Calculated properties

At the LAK level, MoSi2-type Ti2Pd shows a DOS within ~0.2 eV of EF of 0.582 states/eV per atom and an average vF of 4.564 10⁵ m/s.
According to r2SCAN, rhombohedral NiZrO3 (R-3, No. 148) (remark: doubtful: two programs disagree under PBEsol) has a calculated Eg^dir of 2.848 eV.
At the PBEsol+DMFT level, orthorhombic LiAgCu4Ga2S8 (Amm2, No. 38) (under biaxial strain of +1% in the (010) plane) shows a highest long-lived on-site d-electron moment in the paramagnetic (PM) phase of 0.038 Bohr magnetons, a max. instantaneous d moment of 0.484 Bohr magnetons and a quasiparticle mass enhancement of 1.026.
According to HSE06, tetragonal MgHgGe2P4 (I-4, No. 82) (uniaxial strain ε = +2.4% along [001]) has a calculated Eg^dir of 1.892 eV, a median optical excitation energy of 4.757 eV, an energy relative to the unstrained structure of 2.443 meV/atom and a uniaxial stress σ (positive in tension) of 1.563 GPa.
According to r2SCAN, monoclinic Cu4SiGeTe6 (Cm, No. 8) (under biaxial strain of -2.4% in the (100) plane) has a mean atomic volume of 26 Å^3/atom.
At the PBEsol level, Cd4MnPd5 (P4/mmm) (no spin) shows a DOS within ~0.4 eV of EF of 0.715 states/eV per atom and an energy relative to the FM-initialized state of 1278 meV per Mn atom.
According to vdW-DF2, monoclinic Ge5Si4C3 (Pm, No. 6) ([001]–[010] shear strain: +5.4%) has a DOS within ~0.4 eV of EF of 0.070 states/eV per atom.
At the SevenNet-l3i5 (machine-learned potential) level, tetragonal GdGa2Sb (P4/mmm, No. 123) shows a GH of 15.73 GPa, an aggregate Young's modulus Y (VRH) of 43.26 GPa, a C11 of 78.90 GPa, a C12 of 54.30 GPa, a C13 of 47.19 GPa and a C33 of 67.49 GPa.
At the GLLB-SC level, hexagonal Ba3RhC3N3 (P63/m, No. 176) shows a calculated electronic band gap of 1.4 eV.
According to PBEsol, monoclinic Fe2Pd5 (C2/c, No. 15) (-2.4% strain along the [010] axis, no transverse cell relaxation) (remark: doubtful) has an energy relative to the unstrained structure of 8.053 meV/atom.
At the r2SCAN level, 3R-copper indium oxide ([0001]–[11-20] shear strain: +3.38%) (remark: doubtful) shows a hole effective mass (harmonic mean over directions) of 3.123 m0.
At the PBEsol level, orthorhombic BaZnGa2 (Cmcm, No. 63) shows a DOS within ~0.2 eV of EF of 0.345 states/eV per atom, a GH of 22.02 GPa, an aggregate Young's modulus Y (VRH) of 56.85 GPa, an isotropic Poisson ratio (VRH) of 0.291, a longitudinal wave speed cL in a polycrystal of 3.496 km/s and a transverse acoustic velocity vT in polycrystalline form of 1.898 km/s.